With LAK on r2SCAN geometries, we obtain for a Zn atom (bonded to 4 O at 1.93 to 2.01 Å) in amorphous oxide with a metal composition of In:Ga:Zn = 1:3:6 (sample 5, generated by quenching, no defect introduced) (remark: such values missed their lab check; a learned potential made the glass) a C_Q(⁶⁷Zn) of 13.6 MHz.